Calculations on a neutral Co-on-P antisite in Ta4CoP (I422) (24-atom cell, from the pure elements) with GGA-PBEsol yield a formation enthalpy of 2.24 eV.

With r2SCAN+D4, we obtain for AgBa$_2$SbO$_6$ (I4/m) a ΔH$_f$ of -1.95 eV per atom.

With rMS-RPBEl, we obtain for InZn$_2$Au$_2$ (I4/mmm) a near-Fermi-level density of states (DOS, window half-width ≈ 0.4 eV) of 0.319 states/eV per atom.

With GGA-PBEsol, we obtain for a (11-20)-oriented surface of HfTe (P-6m2) (11.1 Å film) a near-Fermi-level density of states (DOS, window half-width ≈ 0.2 eV) of 0.449 states/eV per atom.

With GGA-PBEsol, we obtain for a (110) film of ZnLa$_8$ (about 8 Å thick ({100} on the underlying cubic axes)) a near-Fermi-level density of states (DOS, window half-width ≈ 0.2 eV) of 1.576 states/eV per atom.

With EAM (force field), we obtain for the (110) surface of PdNiCu (I4mm) (9.4 Å film) an E$_{surf}$ of 1.62 J m-2.

With r²SCAN, we obtain for Al$_4$Ni$_2$PtRu (P4mm) a near-Fermi-level density of states (DOS, window half-width ≈ 0.2 eV) of 0.376 states/eV per atom.

Calculations on AgLi$_2$NaI$_4$ (I-42m) with LDA (remark: doubtful: it includes the strain energy of another functional's geometry) yield a ΔH$_f$ of -1.26 eV per atom.

Calculations on the (110) surface of RbKAuAs (Ama2) (9.7 Å film) with PET-OMat-S+D3(BJ) (machine-learned potential) yield an E$_{surf}$ of 0.58 J m-2.

With r²SCAN, we obtain for Pb substituting for Nb (5-fold site) in γ-Nb4N3 (I4/mmm) (5% Pb) a near-Fermi-level density of states (DOS, window half-width ≈ 0.4 eV) of 0.389 states/eV per atom.

Calculations on a (0001)-oriented surface of Fe$_6$ScGe$_4$ (R-3m) (19.6 Å film) with r2SCAN+rVV10 (remark: not the ground state; doubtful: it includes the strain energy of another functional's geometry) yield an E$_{surf}$ of 1.84 J m-2.

Calculations on the (110) surface of Fe2Co (I4/mmm) (7.9 Å film) with HSE12s (remark: doubtful: the cells may be in different spin or electronic states, so their differences needn't come from the stated change) yield a magnetic moment per atom of 2.72 Bohr magnetons per atom.